DFT results

* Ru(0001) (clean surface), reaction Ru(PhEt)(Et-chd) → Ru(PhEt)* + Et-chd* (Ru(PhEt)(Et-chd) = (1-ethyl-1,4-cyclohexadiene)(ethylbenzene)ruthenium) at a full inhibitor layer of aniline (bound by aniline → C6H6N* + ½ H2; 1.9 per nm²), slab cell with a surface area of 1.57 nm²: optB88-vdW//r2SCAN+rVV10 (remark: not checked against measurements; an unconfirmed saddle; the inhibitors move aside, over an unknown barrier) transition-state energy (relative to the separated reactants) 1.02 eV, activation barrier (from the adsorbed state) 2.27 eV, shift of the transition-state energy by the inhibitor (inhibited less uninhibited surface, each at its best site) 2.84 eV
* CH3C(CH3)NCCHN adsorbed on CoSi(100) exposing both Co and Si atoms: r2SCAN+rVV10//rev-vdW-DF2 (remark: the same calculation in rev-vdW-DF2 missed its lab check; the slab's lower magnetic state isn't used) formation energy (against CH4(g), NH3(g) and H2(g)) 5.85 eV
* SiF3I on the Si-terminated IrSi(011) surface (axes b < a < c): optB88-vdW//rev-vdW-DF2 (remark: the same calculation in rev-vdW-DF2 missed its lab check) adsorption energy (negative if bound) -0.51 eV, formation energy (against HF(g), SiH4(g), HI(g) and H2(g)) -5.11 eV
* reaction 1/2 Ni2Si(s) + SiH2I2(g) → NiSi(s) + 1/2 SiI4(g) + H2(g): rev-vdW-DF2 (remark: not checked against measurements) electronic reaction energy -0.30 eV, reaction free energy with each gas at 1 bar (200 °C) -0.46 eV, reaction free energy with each gas at 1 bar (300 °C) -0.49 eV, reaction free energy with each gas at 1 bar (400 °C) -0.52 eV
* the gas-phase dissociative ionization e⁻ + SiHMe(OEt)2 → SiH(OEt)2 + CH3⁺ + 2 e⁻: PBE0-D3(BJ)//ωB97X-D3(BJ) (remark: not checked against measurements) thermochemical threshold energy at 0 K 13.88 eV
* gaseous GeMe3, name: trimethylgermanium: ωB97M-V without VV10//ωB97X-D3(BJ) dipole moment 0.50 D
* amorphous SiO2 of low density, reaction Si-O + H2O → Si-OH + H-O of one molecule with one Si-O bond, at one 1.61 Å bond picked as typical, with the attacked Si bonded to 4 O, and the leaving O to 2 Si at an angle of 146° to the bond: r2SCAN+rVV10 (remark: the glass is a bond-switching model) zero-point correction to the energy of the molecule beside the bond before it reacts (relative to the free gas and the empty glass) 0.05 eV, zero-point correction to the transition-state energy (relative to the free gas and the empty glass) 0.02 eV, zero-point correction to the reaction energy (from the free gas and the empty glass) 0.09 eV
* clean TiN(100), O atom (bonded to H and C, and to Ti of the surface) of intact adsorbed CF3COOH, adsorption density 0.86 nm⁻²: RPBE ΔSCF on r2SCAN+rVV10 geometries (remark: not checked against measurements; at best metastable, as a reacted form is lower) core-level O 1s binding-energy shift (relative to O bonded to H and C in gaseous CF3COOH, after adding the adsorbate-free surface's work function) -4.99 eV
* interstitial C solute atom at the Σ27 asymmetric grain boundary of bcc Mo, (1 -4 1)/(-11 -4 5), 35.4°, site 1 of 67, sorted from most to least stable with an ML potential, 0.79 solute atoms nm⁻²: PBEsol + Landauer transport (remark: the same calculation in r2SCAN missed its lab check on pure metals' clean boundaries; the solute changed the boundary's structure) specific resistance added to the clean boundary's 0.026 fΩ m², specific resistance 0.934 fΩ m², mean electron reflection probability (incident from the (1 -4 1) grain) 54.4 %, mean electron reflection probability (incident from the (-11 -4 5) grain) 53.7 %, Landauer conductance per area 0.5786 ×10¹⁵ S/m²
* the gas-phase dissociative electron attachment e⁻ + Pt(C2H4)(CO)2 → Pt(CO)2⁻ + C2H4: ωB97M-V//ωB97X-D3(BJ) (remark: not checked against measurements) thermochemical threshold energy at 0 K 0.30 eV
* amorphous In-Ga oxide (In:Ga = 1:1), Ga atom (bonded to 4 O; to 5 O without the defect; 2.34 Å from the defect) at interstitial H (charge +1; as a hydroxyl; nearest metals Ga at 2.3 Å, Ga at 2.3 Å, Ga at 2.5 Å, Ga at 2.9 Å and In at 3.2 Å): LAK on r2SCAN geometries (remark: such values missed their lab check; a learned potential made the glass) quadrupole coupling C_Q of ⁷¹Ga 22.5 MHz
* reaction CoCp(CO)2* → Co(cyclo[CCHCHCHCH])(CO)2* + H* on Si-terminated CoSi2(111) precovered with 1.3 Co(Cp) per nm², lateral cell area: 1.49 nm²: r2SCAN+rVV10//rev-vdW-DF2 (remark: the same calculation in rev-vdW-DF2 missed its lab check on clean surfaces' barriers; an adsorbed state may be short-lived) activation barrier from the adsorbed reactant 0.76 eV